Computed values

At the MACE-MPA-0 (machine-learned potential) level, IrCr2BiO8 in Cmmm, orthorhombic shows a lowest optical phonon frequency at Γ (imaginary shown as negative) of 106.5 1/cm.